Formula & Symmetry & Case & Theory & Remark & Result & experiment \\
\hline
MgTi2O4 & Fd-3m & - & revPBE & - & density of states within about 0.4 eV of the Fermi level 0.586 states/eV per atom & - \\
orthorhombic Ir3 Ni1 Si8 & Pmmm & - & LDA (VWN) & - & density of states within about 0.4 eV of the Fermi level 0.289 states/eV per atom & - \\
Co4Al3Fe & Im-3m & - & DFT (PBE) & - & density of states within about 0.4 eV of the Fermi level 0.482 states/eV per atom; spin polarisation near the Fermi level 27.01 %; largest spin moment on one atom 2.675 μB & - \\
MnFePt2 & Pmmm & - & DFT (PBE) & - & density of states within about 0.4 eV of the Fermi level 0.640 states/eV per atom; largest spin moment on one atom 3.574 μB & - \\
NbMnC & Pnc2 & +3.6% uniaxial strain along [001] & DFT (PBEsol) & - & density of states within about 0.4 eV of the Fermi level 0.648 states/eV per atom; spin polarisation near the Fermi level 16.60 %; largest spin moment on one atom 1.706 μB; energy relative to the unstrained cell 10.21 meV/atom; uniaxial stress, positive in tension 8.307 GPa & - \\
Au2Ag7Sn3 & Amm2 & +1.2% shear strain between [010] and [100] & DFT (PBEsol) & doubtful & density of states within about 0.4 eV of the Fermi level 0.283 states/eV per atom & - \\
monoclinic Al6 As1 N5 & Cm & - & DFT (PBE) & - & density of states within about 0.4 eV of the Fermi level 0.030 states/eV per atom & - \\
orthorhombic N1 S1 Ta2 & Amm2 & - & DFT (PBEsol) & - & density of states within about 0.4 eV of the Fermi level 0.436 states/eV per atom & - \\
TlSbSTe & Pmm2 & - & SCAN & - & density of states within about 0.4 eV of the Fermi level 0.418 states/eV per atom & - \\
trigonal C3 Ge3 Si4 Sn2 & P3m1 & -0.8% uniaxial strain along [1-100] & DFT (r2SCAN) & - & density of states within about 0.4 eV of the Fermi level 0.155 states/eV per atom & - \\
orthorhombic Al3 Pt5 & Pbam & -2.4% biaxial strain in the (001) plane & DFT (PBEsol) & - & density of states within about 0.4 eV of the Fermi level 0.288 states/eV per atom; energy relative to the unstrained cell 15.25 meV/atom; mean in-plane stress, positive in tension -7.242 GPa & - \\
hexagonal C1 Mo1 S1 Zr1 & P$\bar{6}$m2 & -0.5% biaxial strain in the (0001) plane & DFT (PBEsol) & - & density of states within about 0.4 eV of the Fermi level 0.528 states/eV per atom; energy relative to the unstrained cell 0.761 meV/atom; mean in-plane stress, positive in tension -1.630 GPa & - \\
PbInO3 & Pm-3m & - & DFT (PBEsol) & doubtful & density of states within about 0.4 eV of the Fermi level 0.723 states/eV per atom & - \\
monoclinic Au1 B4 C4 Li3 & P2/m & on the lattice of Li3AgB4C4 & AM05 & - & density of states within about 0.4 eV of the Fermi level 0.055 states/eV per atom & - \\
orthorhombic Hf1 Nb1 O8 Ti2 & Pmmm & at 8 GPa & rev-vdW-DF2 & - & density of states within about 0.4 eV of the Fermi level 0.381 states/eV per atom & - \\
monoclinic Cr1 Mo1 Sb4 & P2 & on the lattice of MoCrBi4 & DFT (PBEsol) & - & density of states within about 0.4 eV of the Fermi level 0.756 states/eV per atom; largest spin moment on one atom 3.097 μB & - \\
monoclinic Mo3 Nb1 Te8 & Pm & - & PBE+D3(BJ) & - & density of states within about 0.4 eV of the Fermi level 0.348 states/eV per atom & - \\
orthorhombic Nb2 O8 Ta1 W1 & Cmm2 & - & DFT (PBE) & - & density of states within about 0.4 eV of the Fermi level 0.405 states/eV per atom & - \\
hexagonal WN (tungsten mononitride) & P6$_{3}$mc & -1% uniaxial strain along [0001] & DFT (LDA) & - & density of states within about 0.4 eV of the Fermi level 0.377 states/eV per atom & - \\
Ti2NbN3 & Pmmm & +2.25% shear strain between [001] and [010] & DFT (LDA) & - & density of states within about 0.4 eV of the Fermi level 0.445 states/eV per atom & - \\
tetragonal Co4 Fe2 Ge1 In1 & P4/nmm & - & WC & doubtful: the average over energy may be far from the value at the Fermi level itself, and can even change the other way & density of states within about 0.4 eV of the Fermi level 0.613 states/eV per atom; spin polarisation near the Fermi level -31.69 % & - \\
orthorhombic Ba1 F4 Fe1 & Cmc2$_{1}$ & - & DFT (PBEsol) & doubtful & density of states within about 0.4 eV of the Fermi level 0.540 states/eV per atom; spin polarisation near the Fermi level -100 % & - \\
orthorhombic Ca2 Cu1 & Pnma & +2.4% uniaxial strain along [100] & DFT (PBEsol) & - & density of states within about 0.4 eV of the Fermi level 0.781 states/eV per atom; energy relative to the unstrained cell 1.188 meV/atom & - \\
tetragonal Br2 O5 Ru2 Sr3 & I4/mmm & - & DFT (PBEsol) & - & density of states within about 0.4 eV of the Fermi level 0.618 states/eV per atom & - \\
LaGdB12 & Fm-3m & -1% uniaxial strain along [110] & DFT (PBEsol) & - & density of states within about 0.4 eV of the Fermi level 0.356 states/eV per atom; spin polarisation near the Fermi level -68.07 %; largest spin moment on one atom 6.620 μB; energy relative to the unstrained cell 0.725 meV/atom; uniaxial stress, positive in tension -2.269 GPa & - \\
Y5Pb3 & P63/mcm & +3% biaxial strain in the (10-10) plane & DFT (r2SCAN) & - & density of states within about 0.4 eV of the Fermi level 0.586 states/eV per atom; energy relative to the unstrained cell 19.63 meV/atom; mean in-plane stress, positive in tension 3.423 GPa & - \\
monoclinic Ag2 Cu1 Sn1 & Pm & - & rev-vdW-DF2 & - & density of states within about 0.4 eV of the Fermi level 0.257 states/eV per atom & - \\
orthorhombic Mn (manganese metal) & Fmmm & at 20 GPa & DFT (PBE) & - & density of states within about 0.4 eV of the Fermi level 1.718 states/eV per atom; largest spin moment on one atom 0.951 μB & Mn (α, I-43m) at ambient pressure: ordered moment 1.9 μB (for Mn, site I, low temperature) \\
Sr3Ru2O7 & I4/mmm & +2% uniaxial strain along [100] & DFT (PBE) & - & density of states within about 0.4 eV of the Fermi level 0.383 states/eV per atom; spin polarisation near the Fermi level -27.14 %; largest spin moment on one atom 1.090 μB; uniaxial stress, positive in tension 4.389 GPa & - \\
Ga7AlN6Sb2 & Pm & - & DFT (PBE) & - & density of states within about 0.4 eV of the Fermi level 0.168 states/eV per atom & - \\
LuLa4Sc3Si4 & C2/m & - & DFT (PBE) & - & density of states within about 0.4 eV of the Fermi level 1.060 states/eV per atom & - \\
rhombohedral Au1 O2 V1 & R$\bar{3}$m & no spin & LDA (VWN) & - & density of states within about 0.4 eV of the Fermi level 0.684 states/eV per atom & - \\